Simulation summary

[r2SCAN+U shifted to the HSE06 gap] Rb2CrCl2F4 (I4/mmm, #139): refractive index at long wavelengths = 1.64, electronic permittivity = 2.69, refractive index at 589 nm = 1.67, birefringence at long wavelengths = 0.099, birefringence at 589 nm = 0.118, onset of direct absorption at 1 per μm = 4.93 eV
[r2SCAN] Sc5Ga2Bi (I4/mcm, #140): magnetisation = 0.13 T, spin polarisation at Fermi level = 71 %
[r2SCAN+rVV10] C11H13NO (P21, #4): nearest neighbours (C–H) = 1.08 Å, nearest neighbours (C–O) = 1.23 Å, nearest neighbours (C–N) = 1.36 Å, nearest neighbours (C–C) = 1.39 Å
[r2SCAN] MgRuCuZn (Pmmm, #47): interband ε2 (3 eV) = 15, interband ε2 (5 eV) = 7.4
[r2SCAN+U] CuMn2O4 (Imma): site moments (Cu) = -0.63 μB
[r2SCAN+rVV10] C6H16BrN (P21, #4): gap slope with pressure = 283 meV/GPa, calculated gap slope with log volume = -3.17 eV, calculated least direct gap slope with log volume = -3.48 eV, hydrostatic bulk modulus = 11.2 GPa
[r2SCAN] Dy4CrGa12 (Im-3m): mean Bader charge (Dy) = 1.44 e, mean Bader charge (Cr) = 0.46 e, mean Bader charge (Ga) = -0.52 e
[r2SCAN] Ti2MnAu (P4/mmm, #123): reflectance (450 nm) = 45 %, reflectance (550 nm) = 51 %, reflectance (633 nm) = 53 %, reflectance (650 nm) = 55 %